Computed values

CH3 adsorbate on Ru(0001) predosed with 1.3 dmbd per square nanometre, 1.59 nm² cell, dmbd: 2,3-dimethylbutadiene; optB88-vdW//rev-vdW-DF2 (remark: the same calculation in rev-vdW-DF2 missed its lab check on clean surfaces; the clean surface's cell may differ in width); E_ads − E_ads(clean surface), positive if weaker: 0.13 eV
CH2(ad) on a Rh(111) slab preloaded with 1.9 acac ligands per nm², 1.57 nm² cell, acac: acetylacetonate; r²SCAN+rVV10//rev-vdW-DF2 (remark: the same calculation in rev-vdW-DF2 missed its lab check on clean surfaces; the slab's lower magnetic state isn't used; the clean surface's cell may differ in width); E_ads − E_ads(clean surface), positive if weaker: 0.13 eV